Computed values

We ran DFT (r2SCAN) on Ta6Cr5Mn (Immm) and found that its Ta 5d projected DOS at the Fermi level (states/eV per Ta atom) is 0.42, its Cr 3d projected DOS at the Fermi level (states/eV per Cr atom) is 0.89 and its Mn 3d projected DOS at the Fermi level (states/eV per Mn atom) is 0.53.